{"compound": "Sb", "space_group": "R-3m, no. 166", "system": "initialized in the P21/m phase", "method": "DFT (PBE)", "remark": "doubtful", "density of states within about 0.4 eV of the Fermi level [states/eV per atom]": 0.468}
{"compound": "MoS8VW2", "space_group": "P-6m2, no. 187", "system": "lattice fixed to that of NbW2MoS8", "method": "PBE+D3(BJ)", "density of states within about 0.4 eV of the Fermi level [states/eV per atom]": 0.151, "spin polarisation near the Fermi level [%]": -25.45, "largest spin moment on one atom [μB]": 0.761}
{"compound": "Cu2LiO4Sc", "space_group": "P4/mmm, no. 123", "method": "DFT (PBE)", "density of states within about 0.4 eV of the Fermi level [states/eV per atom]": 0.202}
{"compound": "ZrGe2SiSe8", "space_group": "Imm2", "system": "at 4 GPa", "method": "MS2", "density of states within about 0.4 eV of the Fermi level [states/eV per atom]": 0.394}
{"compound": "Ni2PdSi3", "space_group": "P4mm, no. 99", "system": "under uniaxial strain of -1% in the [100] direction", "method": "DFT-LDA", "density of states within about 0.4 eV of the Fermi level [states/eV per atom]": 0.277, "energy relative to the unstrained cell [meV/atom]": -0.006, "uniaxial stress, positive in tension [GPa]": -0.207}
{"compound": "Pt3S2Se8Ti2", "space_group": "P-3m1, no. 164", "system": "lattice fixed to that of Zr2Pt3S2Se8", "method": "PBE+D3(BJ)", "remark": "doubtful", "density of states within about 0.4 eV of the Fermi level [states/eV per atom]": 0.342}
{"compound": "L10 MnPd", "method": "LDA (VWN)", "density of states within about 0.4 eV of the Fermi level [states/eV per atom]": 0.533, "largest spin moment on one atom [μB]": 3.718, "observed": "MnPd (CuAuI type, P4/mmm): ordered moment = 4.4 μB (for Mn, 298 K, neutron diffraction)"}
{"compound": "CoO6Zn5", "space_group": "P3m1, no. 156", "system": "-1% (0001) biaxial strain", "method": "DFT (PBE)", "remark": "doubtful", "density of states within about 0.4 eV of the Fermi level [states/eV per atom]": 0.108, "spin polarisation near the Fermi level [%]": -77.75}